First-principles data

Formula & System & Method & Remark & Result \\
\hline
amorphous SiO$_2$ with 4.1 OH/nm² & reaction C4H10O3P* + H* → C4H10 + HO3P* at a full inhibitor layer of butylphosphonic acid (bound by BuPO3H2 + OH* → PC4H10O3* + H2O; 3.4 per nm²), 1.45 nm² surface unit cell & ωB97M-V//r²SCAN+rVV10 & r2SCAN+rVV10 missed its lab check on layers' densities and losses; one patch of a glass that a learned potential made; the slab has a lower form & reaction barrier 3.47 eV \\
Si(100) 2×1 with both atoms of every dimer bearing one H & etch step (*Si)2Si(OH)2 + H2O(g) + NH3(g) → (*Si)Si(OH)3 + *SiH + NH3(g) (H2O breaking the Si-Si back bond, with NH3 as the proton's relay; once the site has reacted with 1 H2O), surface unit cell of 1.18 nm² & HSE06-D3(BJ)//r²SCAN+rVV10 with a ωB97M-V cluster correction & r2SCAN+rVV10 missed its lab check on barriers; a higher saddle may lie on the way; the saddle covers only part of the step & intrinsic activation energy (relative to the adsorbed reactant) 1.07 eV; energy of the TS referenced to the separated reactants 0.10 eV; transition-state energy relative to the adsorbed products 1.47 eV \\
Cu2O(100) with 5.6 bridging OH per nm² (a model of copper's native oxide) & reaction Ru(tmm)(CO)3 → Ru(tmm)(CO)2* + CO (Ru(tmm)(CO)3 = tricarbonyl(trimethylenemethane)ruthenium), 1.43 nm² cell & r²SCAN+rVV10 & this method missed its lab check on barriers; the saddle may be that of another motion & E$_a$ from the adsorbed state 1.18 eV; transition-state energy referenced to the reactants at infinite separation 0.46 eV \\
Ge(001)-(2×1):H surface, apart from the reacting sites & reaction Si2H6(g) → SiH3* + SiH3* (dissociative adsorption; SiH3 goes to the Ge atom and SiH3 to the Si atom) at the two atoms of one dimer (bare Ge and bare Si), surface cell area 2.56 nm² & rev-vdW-DF2//r²SCAN+rVV10 & r2SCAN+rVV10 missed its lab check on barriers & activation barrier from the adsorbed state 0.75 eV; apparent barrier referenced to separated reactants 0.27 eV; ΔE‡_rev 2.29 eV; overall reaction barrier, maximum energy rise from any state to a subsequent state 0.75 eV \\
amorphous Al2O3 with 7.2 OH per nm² & reaction C6H6N* + H2 → aniline + H* at a full inhibitor layer of aniline (bound by aniline + OH* → C6H6N* + H2O; 4.5 per nm²), 1.11 nm² cell & HSE06-D3(BJ)//r²SCAN+rVV10 & r2SCAN+rVV10 missed its lab check on layers' densities and losses; one patch of a glass that a learned potential made; the slab has a lower form & E$_a$ from the adsorbed state 1.74 eV; transition-state energy referenced to the reactants at infinite separation 1.67 eV; reaction energy with the products still adsorbed, referenced to the separated reactants 0.97 eV; overall energy change of reaction from isolated reactants to isolated products 1.52 eV; reaction energy for desorption of the gaseous product 0.55 eV \\
bare Mo(110) surface & reaction MoOCl4 → MoCl4* + O* at a full inhibitor layer of butanal (bound by butanal → C4H7O* + ½ H2; 5.9 per nm²), 1.54 nm² surface unit cell & rev-vdW-DF2//r²SCAN+rVV10 & not checked against measurements; an unconfirmed saddle; its electronic state is in doubt; the adsorbed precursor is ionized, so this holds only at about one per cell & E$_a$ from the adsorbed state 2.29 eV \\
non-crystalline Si$_3$N$_4$ with 4.3 surface NH$_2$ and 4.3 surface NH per square nanometer & reaction NH2* + OctPO3H2 → C8H18O3P* + NH3 (OctPO3H2 = octylphosphonic acid), 2.33 nm² surface unit cell & HSE06-D3(BJ)//r²SCAN+rVV10 & r2SCAN+rVV10 missed its lab check on barriers; its edge-sharing tetrahedra may be unusually reactive; one patch of a glass that a learned potential made; the slab has a lower form & E$_a$ from the adsorbed state 0.73 eV; transition-state energy referenced to the reactants at infinite separation -1.33 eV \\
pristine TiN(100) & reaction Mo(PhEt)2 → Mo(PhEt)* + PhEt* (Mo(PhEt)2 = bis(ethylbenzene)molybdenum) at a full inhibitor layer of pyridine (bound by pyridine → C5H4N* + ½ H2; 4.5 per nm²), 1.78 nm² surface unit cell & rev-vdW-DF2//r²SCAN+rVV10 & not checked against measurements; from a constrained structure, not a true saddle; its electronic state is in doubt & E$_a$ from the adsorbed state 8.68 eV \\
hydroxylated monoclinic HfO2(001), with 7.6 bridging OH per nm² & reaction O-H* + O-HfCl3* → (O)2HfCl2* + HCl (later ligand exchange; following O-H* + HfCl4 → O-HfCl3* + HCl; the grafted Hf is bonded to two O and one OH of the surface; one surface proton has also moved), 1.06 nm² cell & HSE06-D3(BJ)//r²SCAN+rVV10 & r2SCAN+rVV10 missed its lab check on barriers; may be largely strain; the saddle may be that of another motion & activation energy E$_a$ 1.49 eV; activation energy of the reverse reaction starting from an intermediate 0.79 eV; energetic span δE, max(E$_j$ − E$_i$) with state j after state i, desorption included 1.88 eV \\
bare Ru(0001) & reaction EtSH → SEt* + H* (by S-H scission; EtSH = ethanethiol), 1.01 nm² cell & RPBE//r²SCAN+rVV10 & r2SCAN+rVV10 missed its lab check on barriers & E$_a$ from the adsorbed state 0.17 eV; transition-state energy referenced to the reactants at infinite separation -0.54 eV \\